DFT results

PBE+D3(BJ) gives an iron atom occupying a molybdenum lattice site in niobium tungsten molybdenum sulfide (Nb2WMoS8) (space group Pmm2) (1 in every 4 substituted) (remark: doubtful) a substitutional energy of 1.16 eV. DFT (PBEsol) predicts that an arsenic atom occupying a selenium lattice site (site 1 of 2) in Pb4SSe3 (space group R-3m) (1 in every 12 substituted) has a substitutional energy of 1.52 eV. DFT (PBE) gives a gallium atom occupying a tin lattice site in titanium tin sulfide (TiSnS4) (space group P2/m) (1 in every 4 substituted) (remark: doubtful: it includes the strain energy of another functional's geometry) a substitutional energy of -0.07 eV. DFT (PBEsol) predicts that a hydrogen atom occupying an oxygen lattice site (site 5 of 7) in sodium manganese oxide (Na2Mn3O7) (space group P-1) (1 in every 14 substituted) has a substitutional energy of 3.58 eV. DFT (PBE) predicts that a gold atom occupying a mercury lattice site in mercury zinc telluride (Hg2ZnTe3) (space group C2) (1 in every 8 substituted) has a substitutional energy of 0.47 eV. PET-OMat-S (machine-learned potential) gives a zirconium atom occupying an yttrium lattice site (site 2 of 2) in yttrium tantalum niobium oxide (Y2TaNbO8) (space group C2) (1 in every 4 substituted) a substitutional energy of 1.52 eV. DFT (r2SCAN) predicts that a nitrogen atom occupying an oxygen lattice site (next to 2 Nb) in barium zirconium niobium oxide (Ba2ZrNbO6) (space group P4/mmm) (1 in every 24 substituted) (remark: doubtful) has a substitutional energy of 2.53 eV. PET-MAD-S 1.6 (machine-learned potential) gives a scandium atom occupying a hafnium lattice site in Hf2S7Sn2Te (space group Cm) (1 in every 4 substituted) a substitutional energy of 0.35 eV. DFT (r2SCAN) gives a gold atom occupying a platinum lattice site in L11 PdPt (space group R-3m) (1 in every 16 substituted) (remark: doubtful: it includes the strain energy of another functional's geometry) a substitutional energy of 0.24 eV. PET-OMat-S (machine-learned potential) predicts that Zr substituting for Ti (next to 4 C and 2 N) in Ti4C3N (space group Pm-3m) (1 in 16) has a substitutional energy of 0.40 eV. DFT (PBE) predicts that S substituting for N in w-BN (space group P63mc) (1 in 18) (remark: doubtful: it includes the strain energy of another functional's geometry) has a substitutional energy of 8.31 eV. DFT (PBEsol) predicts that a zinc atom occupying an indium lattice site (site 1 of 2) in indium scandium nitride (InSc2N3) (space group Amm2) (1 in every 4 substituted) has a substitutional energy of 0.84 eV.